Relaxed structures from a DFT study of SiH3(NMe2) adsorbed on bare Nb(110)

They can include metastable forms and reference structures, such as a clean host or a free molecule. Learned potentials proposed many of the starting structures, and made any amorphous part.

A slab (C2H9NNb64Si), relaxed in r2SCAN+rVV10 with the first 32 atoms held:
77
Lattice="11.4108 0 0 -3.8036 10.7582 0 0 0 28" pbc="T T F"
Nb 0.951 1.345 5
Nb 3.804 1.345 5
Nb 6.656 1.345 5
Nb 9.509 1.345 5
Nb 0 4.034 5
Nb 2.853 4.034 5
Nb 5.705 4.034 5
Nb 8.558 4.034 5
Nb -0.951 6.724 5
Nb 1.902 6.724 5
Nb 4.755 6.724 5
Nb 7.607 6.724 5
Nb -1.902 9.413 5
Nb 0.951 9.413 5
Nb 3.804 9.413 5
Nb 6.656 9.413 5
Nb 0 0 7.329
Nb 2.853 0 7.329
Nb 5.705 0 7.329
Nb 8.558 0 7.329
Nb -0.951 2.689 7.329
Nb 1.902 2.689 7.329
Nb 4.755 2.689 7.329
Nb 7.607 2.689 7.329
Nb -1.902 5.379 7.329
Nb 0.951 5.379 7.329
Nb 3.804 5.379 7.329
Nb 6.656 5.379 7.329
Nb -2.853 8.069 7.329
Nb 0 8.069 7.329
Nb 2.853 8.069 7.329
Nb 5.705 8.069 7.329
Nb 9.505 1.325 9.63
Nb 4.758 6.729 9.617
Nb 7.61 6.739 9.618
Nb -1.903 9.414 9.631
Nb 3.805 9.406 9.649
Nb 6.665 9.42 9.624
Nb 3.828 1.341 9.685
Nb 6.653 1.334 9.682
Nb 0.967 1.351 9.659
Nb -0.025 4.047 9.672
Nb 2.849 4.031 9.707
Nb 5.719 4.018 9.669
Nb 8.552 4.026 9.661
Nb -0.964 6.73 9.663
Nb 1.878 6.732 9.681
Nb 0.948 9.408 9.658
Nb 7.642 2.632 11.906
Nb 10.386 2.684 11.891
Nb 6.727 5.371 11.888
Nb 9.425 5.422 11.908
Nb 3.901 5.504 11.891
Nb -0.055 8.085 11.913
Nb 2.82 8.097 11.913
Nb 5.72 8.082 11.885
Nb 8.525 8.101 11.891
Nb -0.905 10.715 11.914
Nb 1.967 10.682 11.902
Nb 4.8 10.727 11.904
Nb 7.612 10.733 11.89
Nb 1.855 2.625 11.99
Nb 0.844 5.389 11.993
Nb 4.755 2.706 12.058
H 3.282 1.606 12.986
H 0.397 3.616 12.954
H 5.273 4.485 12.953
Si 2.753 4.266 13.692
H 1.85 2.262 15.418
N 2.749 4.157 15.392
H 3.623 6.045 15.641
C 2.242 3.005 16.115
C 3.279 5.205 16.246
H 3.035 2.536 16.71
H 1.435 3.301 16.795
H 4.125 4.835 16.837
H 2.51 5.565 16.938

A slab (C2H9NNb64Si), relaxed in r2SCAN+rVV10 with the first 32 atoms held:
77
Lattice="11.4108 0 0 -3.8036 10.7582 0 0 0 28" pbc="T T F"
Nb 0.951 1.345 5
Nb 3.804 1.345 5
Nb 6.656 1.345 5
Nb 9.509 1.345 5
Nb 0 4.034 5
Nb 2.853 4.034 5
Nb 5.705 4.034 5
Nb 8.558 4.034 5
Nb -0.951 6.724 5
Nb 1.902 6.724 5
Nb 4.755 6.724 5
Nb 7.607 6.724 5
Nb -1.902 9.413 5
Nb 0.951 9.413 5
Nb 3.804 9.413 5
Nb 6.656 9.413 5
Nb 0 0 7.329
Nb 2.853 0 7.329
Nb 5.705 0 7.329
Nb 8.558 0 7.329
Nb -0.951 2.689 7.329
Nb 1.902 2.689 7.329
Nb 4.755 2.689 7.329
Nb 7.607 2.689 7.329
Nb -1.902 5.379 7.329
Nb 0.951 5.379 7.329
Nb 3.804 5.379 7.329
Nb 6.656 5.379 7.329
Nb -2.853 8.069 7.329
Nb 0 8.069 7.329
Nb 2.853 8.069 7.329
Nb 5.705 8.069 7.329
Nb 0.952 1.335 9.598
Nb 3.801 1.348 9.645
Nb 9.512 1.331 9.643
Nb 0.012 4.024 9.631
Nb 7.62 6.738 9.643
Nb -1.904 9.419 9.633
Nb 6.655 1.35 9.66
Nb 2.828 4.037 9.664
Nb 5.687 4.027 9.69
Nb 8.579 4.018 9.672
Nb -0.943 6.73 9.652
Nb 1.901 6.73 9.684
Nb 4.756 6.724 9.728
Nb 0.946 9.42 9.653
Nb 3.8 9.408 9.677
Nb 6.645 9.406 9.66
Nb 5.655 0.016 11.912
Nb 8.516 0.026 11.88
Nb -0.906 2.638 11.902
Nb 7.679 2.637 11.935
Nb 1.861 2.673 11.871
Nb 4.766 2.696 11.909
Nb -1.761 5.322 11.92
Nb 6.855 5.321 11.926
Nb 0.893 5.397 11.88
Nb 8.546 8.027 11.92
Nb -0.053 8.122 11.912
Nb -0.971 10.75 11.878
Nb 7.581 10.754 11.885
Nb 2.768 8.133 11.952
Nb 3.694 5.422 12.13
Nb 5.64 8.048 12.057
H 3.278 3.578 12.929
H 7.125 6.99 12.931
H 7.16 9.111 12.937
C 4.161 7.132 13.785
Si 5.518 4.6 13.912
H 5.112 7.628 14.128
N 4.114 5.758 14.265
H 3.341 7.704 14.256
H 5.275 3.642 15.039
H 2.193 5.949 15.117
C 3.159 5.49 15.347
H 3.018 4.415 15.443
H 3.538 5.891 16.292

A slab (C2H9NNb64Si), relaxed in rev-vdW-DF2 with the first 32 atoms held:
77
Lattice="11.4062 0 0 -3.8021 10.7539 0 0 0 27.9888" pbc="T T F"
Nb 0.951 1.345 4.998
Nb 3.803 1.345 4.998
Nb 6.653 1.345 4.998
Nb 9.505 1.345 4.998
Nb 0 4.032 4.998
Nb 2.852 4.032 4.998
Nb 5.703 4.032 4.998
Nb 8.555 4.032 4.998
Nb -0.951 6.721 4.998
Nb 1.901 6.721 4.998
Nb 4.753 6.721 4.998
Nb 7.604 6.721 4.998
Nb -1.901 9.409 4.998
Nb 0.951 9.409 4.998
Nb 3.803 9.409 4.998
Nb 6.653 9.409 4.998
Nb 0 0 7.326
Nb 2.852 0 7.326
Nb 5.703 0 7.326
Nb 8.555 0 7.326
Nb -0.951 2.688 7.326
Nb 1.901 2.688 7.326
Nb 4.753 2.688 7.326
Nb 7.604 2.688 7.326
Nb -1.901 5.377 7.326
Nb 0.951 5.377 7.326
Nb 3.803 5.377 7.326
Nb 6.653 5.377 7.326
Nb -2.852 8.066 7.326
Nb 0 8.066 7.326
Nb 2.852 8.066 7.326
Nb 5.703 8.066 7.326
Nb 0.954 1.346 9.648
Nb 3.803 1.334 9.647
Nb 7.614 6.724 9.646
Nb -1.9 9.409 9.639
Nb 6.653 9.406 9.647
Nb 9.507 1.343 9.669
Nb 6.648 1.352 9.678
Nb 0.005 4.034 9.663
Nb 2.852 4.03 9.7
Nb 5.685 4.045 9.692
Nb 8.545 4.035 9.678
Nb -0.952 6.722 9.653
Nb 1.9 6.721 9.68
Nb 4.756 6.722 9.699
Nb 0.949 9.41 9.654
Nb 3.803 9.405 9.663
Nb 2.873 0.009 11.886
Nb -0.907 2.672 11.901
Nb 1.889 2.691 11.881
Nb 7.639 2.664 11.925
Nb -1.903 5.389 11.894
Nb 0.902 5.409 11.904
Nb 8.554 8.043 11.886
Nb -0.059 8.107 11.905
Nb 2.807 8.101 11.903
Nb 5.697 8.077 11.88
Nb -3.787 10.744 11.886
Nb 4.783 10.719 11.901
Nb 1.89 10.752 11.894
Nb 4.794 2.686 11.996
Nb 6.671 5.339 11.997
Nb 3.684 5.46 12.106
H 4.422 2.864 13.867
H 6.389 5.617 13.872
Si 5.405 4.242 14.044
N 3.913 5.303 14.411
H 2.589 3.651 14.682
H 5.035 7.101 14.669
C 2.824 4.618 15.145
H 1.915 5.243 15.135
C 4.202 6.561 15.139
H 3.31 7.211 15.13
H 5.949 3.851 15.39
H 3.121 4.442 16.197
H 4.471 6.343 16.19

A slab (C2H9NNb64Si), relaxed in vdW-DF2 with the first 32 atoms held:
77
Lattice="11.7131 0 0 -3.9044 11.0433 0 0 0 28.742" pbc="T T F"
Nb 0.976 1.381 5.133
Nb 3.905 1.381 5.133
Nb 6.832 1.381 5.133
Nb 9.761 1.381 5.133
Nb 0 4.141 5.133
Nb 2.929 4.141 5.133
Nb 5.856 4.141 5.133
Nb 8.785 4.141 5.133
Nb -0.976 6.902 5.133
Nb 1.952 6.902 5.133
Nb 4.881 6.902 5.133
Nb 7.809 6.902 5.133
Nb -1.952 9.662 5.133
Nb 0.976 9.662 5.133
Nb 3.905 9.662 5.133
Nb 6.832 9.662 5.133
Nb 0 0 7.523
Nb 2.929 0 7.523
Nb 5.856 0 7.523
Nb 8.785 0 7.523
Nb -0.976 2.76 7.523
Nb 1.952 2.76 7.523
Nb 4.881 2.76 7.523
Nb 7.809 2.76 7.523
Nb -1.952 5.521 7.523
Nb 0.976 5.521 7.523
Nb 3.905 5.521 7.523
Nb 6.832 5.521 7.523
Nb -2.929 8.283 7.523
Nb 0 8.283 7.523
Nb 2.929 8.283 7.523
Nb 5.856 8.283 7.523
Nb 0.977 1.382 9.9
Nb 3.905 1.372 9.905
Nb 6.821 1.39 9.931
Nb 9.761 1.38 9.922
Nb 0.004 4.142 9.917
Nb 8.772 4.149 9.931
Nb -0.976 6.905 9.909
Nb 1.958 6.898 9.934
Nb 7.816 6.904 9.905
Nb -1.95 9.661 9.897
Nb 0.974 9.661 9.91
Nb 3.905 9.658 9.917
Nb 6.831 9.661 9.9
Nb 2.934 4.138 9.96
Nb 5.837 4.155 9.958
Nb 4.885 6.898 9.96
Nb 2.955 0.01 12.189
Nb 5.837 0.007 12.196
Nb -0.934 2.744 12.207
Nb 7.85 2.732 12.217
Nb 1.929 2.765 12.172
Nb 0.941 5.549 12.204
Nb 9.747 5.537 12.195
Nb -0.06 8.324 12.212
Nb 2.891 8.305 12.205
Nb 5.845 8.304 12.173
Nb 8.784 8.254 12.189
Nb -3.896 11.038 12.192
Nb 4.91 11.009 12.208
Nb 4.939 2.757 12.335
Nb 6.854 5.467 12.335
Nb 3.783 5.607 12.45
H 4.655 2.949 14.252
H 6.579 5.673 14.251
Si 5.598 4.324 14.443
N 4.102 5.38 14.842
H 2.756 3.733 15.12
H 5.205 7.2 15.121
C 3.012 4.674 15.6
H 2.12 5.306 15.633
C 4.404 6.643 15.601
H 3.511 7.272 15.636
H 6.186 3.909 15.751
H 3.337 4.468 16.628
H 4.708 6.405 16.629

A slab (C2H9NNb64Si), relaxed in rev-vdW-DF2 with the first 32 atoms held:
77
Lattice="11.4062 0 0 -3.8021 10.7539 0 0 0 27.9888" pbc="T T F"
Nb 0.951 1.345 4.998
Nb 3.803 1.345 4.998
Nb 6.653 1.345 4.998
Nb 9.505 1.345 4.998
Nb 0 4.032 4.998
Nb 2.852 4.032 4.998
Nb 5.703 4.032 4.998
Nb 8.555 4.032 4.998
Nb -0.951 6.721 4.998
Nb 1.901 6.721 4.998
Nb 4.753 6.721 4.998
Nb 7.604 6.721 4.998
Nb -1.901 9.409 4.998
Nb 0.951 9.409 4.998
Nb 3.803 9.409 4.998
Nb 6.653 9.409 4.998
Nb 0 0 7.326
Nb 2.852 0 7.326
Nb 5.703 0 7.326
Nb 8.555 0 7.326
Nb -0.951 2.688 7.326
Nb 1.901 2.688 7.326
Nb 4.753 2.688 7.326
Nb 7.604 2.688 7.326
Nb -1.901 5.377 7.326
Nb 0.951 5.377 7.326
Nb 3.803 5.377 7.326
Nb 6.653 5.377 7.326
Nb -2.852 8.066 7.326
Nb 0 8.066 7.326
Nb 2.852 8.066 7.326
Nb 5.703 8.066 7.326
Nb 0.97 1.344 9.637
Nb 3.794 1.332 9.638
Nb 9.521 1.351 9.635
Nb 0.027 4.019 9.64
Nb 8.548 4.019 9.647
Nb 3.802 9.434 9.648
Nb 6.668 9.416 9.624
Nb 6.635 1.34 9.652
Nb 2.867 4.041 9.682
Nb 5.685 4.023 9.676
Nb -0.962 6.715 9.68
Nb 1.893 6.722 9.713
Nb 4.739 6.724 9.72
Nb 7.587 6.715 9.683
Nb -1.905 9.405 9.661
Nb 0.934 9.401 9.68
Nb 2.801 0.016 11.901
Nb 5.628 0.024 11.888
Nb 8.536 0.013 11.852
Nb 11.392 0.012 11.873
Nb 7.67 2.637 11.881
Nb -0.875 2.673 11.89
Nb 1.962 2.67 11.907
Nb 4.797 2.655 11.932
Nb 9.497 5.339 11.903
Nb 5.704 8.089 11.887
Nb 0.977 5.337 11.978
Nb 6.685 5.29 11.969
Nb -0.116 8.059 11.976
Nb 8.468 8.05 11.952
Nb 2.823 8.173 12.038
Nb 3.822 5.407 12.071
H 5.219 4.32 13.03
H -0.494 6.281 12.956
H 8.104 6.31 12.999
C 4.284 7.235 13.704
Si 1.591 6.812 13.977
H 4.391 6.177 14.088
H 5.194 7.764 14.098
N 3.076 7.831 14.235
H 3.966 9.585 15.001
H 0.793 7.164 15.206
C 3.205 8.841 15.29
H 2.244 9.359 15.416
H 3.494 8.368 16.244

A slab (C2H9NNb64Si), relaxed in vdW-DF2 with the first 32 atoms held:
77
Lattice="11.7131 0 0 -3.9044 11.0433 0 0 0 28.742" pbc="T T F"
Nb 0.976 1.381 5.133
Nb 3.905 1.381 5.133
Nb 6.832 1.381 5.133
Nb 9.761 1.381 5.133
Nb 0 4.141 5.133
Nb 2.929 4.141 5.133
Nb 5.856 4.141 5.133
Nb 8.785 4.141 5.133
Nb -0.976 6.902 5.133
Nb 1.952 6.902 5.133
Nb 4.881 6.902 5.133
Nb 7.809 6.902 5.133
Nb -1.952 9.662 5.133
Nb 0.976 9.662 5.133
Nb 3.905 9.662 5.133
Nb 6.832 9.662 5.133
Nb 0 0 7.523
Nb 2.929 0 7.523
Nb 5.856 0 7.523
Nb 8.785 0 7.523
Nb -0.976 2.76 7.523
Nb 1.952 2.76 7.523
Nb 4.881 2.76 7.523
Nb 7.809 2.76 7.523
Nb -1.952 5.521 7.523
Nb 0.976 5.521 7.523
Nb 3.905 5.521 7.523
Nb 6.832 5.521 7.523
Nb -2.929 8.283 7.523
Nb 0 8.283 7.523
Nb 2.929 8.283 7.523
Nb 5.856 8.283 7.523
Nb 0.996 1.379 9.895
Nb 3.897 1.37 9.898
Nb 6.817 1.377 9.908
Nb 9.779 1.386 9.892
Nb 0.025 4.128 9.898
Nb 5.842 4.132 9.927
Nb 8.782 4.128 9.899
Nb 2.941 4.154 9.944
Nb -0.985 6.894 9.934
Nb 7.791 6.898 9.939
Nb -1.955 9.657 9.919
Nb 0.963 9.654 9.936
Nb 3.904 9.687 9.905
Nb 6.846 9.668 9.882
Nb 1.943 6.906 9.973
Nb 4.865 6.908 9.979
Nb 2.881 0.01 12.204
Nb 5.786 0.023 12.19
Nb 8.764 0.005 12.157
Nb 11.701 0.003 12.178
Nb 2.02 2.749 12.211
Nb 4.931 2.745 12.241
Nb 7.888 2.714 12.179
Nb -0.89 2.756 12.192
Nb 9.762 5.482 12.211
Nb 5.839 8.313 12.202
Nb 6.873 5.435 12.28
Nb 1.015 5.504 12.32
Nb -0.113 8.276 12.275
Nb 8.682 8.262 12.258
Nb 3.945 5.54 12.354
Nb 2.883 8.389 12.37
H -0.524 6.45 13.245
H 5.361 4.455 13.335
H 8.337 6.467 13.301
C 4.364 7.415 14.13
Si 1.62 6.969 14.39
H 4.472 6.379 14.509
H 5.236 7.965 14.527
N 3.115 8.008 14.622
H 0.774 7.456 15.527
H 3.985 9.756 15.458
C 3.229 9.01 15.717
H 2.271 9.513 15.847
H 3.512 8.517 16.653
